Calculated properties

A neutral hafnium monovacancy (V_Hf) in HfRu2FeC (P4/mmm) (supercell size: 30 atoms, reference: pure elements) was studied in MACE-MPA-0 (machine-learned potential), where its E_f equals 4.03 eV.
A neutral aluminum monovacancy (V_Al) (4-fold site) in Sr2Au4Al3Ge (P-4m2) (supercell size: 40 atoms, reference: pure elements) was studied in HSE (remark: doubtful: it includes the strain energy of another functional's geometry), where its E_f equals 0.53 eV.
Within r²SCAN+rVV10, rhodium incorporated on the bismuth sublattice (Rh_Bi) (site 2 of 2) in GeBi4Te7 (P-3m1) (1 in every 16 substituted) is found to have a lattice constant a of 4.335 Å, a lattice parameter c of 24.27 Å, an average of the 6 shortest interatomic distances from the doping site of 2.740 Å and a lattice volume change on a per-atom basis of -1.699 %.
Within HSE, a neutral platinum monovacancy (V_Pt) in LiHfPtAl (F-43m) (supercell size: 32 atoms, reference: pure elements) (remark: doubtful: it includes the strain energy of another functional's geometry) is found to have an E_f of 5.91 eV.
A neutral Mg-on-Zn antisite (site 1 of 3) in MgZn3S2Te2 (Pm) (32-atom cell, from the pure elements) was studied in r²SCAN, where its E_f equals -0.98 eV.
Within HSE, the (10-10) Y3AuAl3Si2 surface (P-62m) (17.9 Å slab) is found to have a work function φ of 2.78 eV.
Sc2Ir3Ga (P-3m1) was studied in PET-MAD-S 1.6 (machine-learned potential), where its VRH shear modulus G equals 83.98 GPa, its VRH-averaged elastic modulus E equals 219.2 GPa, its elastic tensor component C11 equals 310.4 GPa, its elastic tensor component C12 equals 134.3 GPa, its elastic tensor component C13 equals 117.8 GPa and its elastic tensor component C33 equals 329.5 GPa.
Within rev-vdW-DF2, a 2D sheet of HfZrSSe3 (Cm) (3-layer stack) is found to have a calculated band gap of 0.41 eV.